KSrIrWO₆ (space group F4̄3m, #216) by r²SCAN+U => magnetic moment 0.00 μB/atom
La₂Co₂Al (space group C2/c, #15) by r²SCAN => magnetic moment 0.00 μB/atom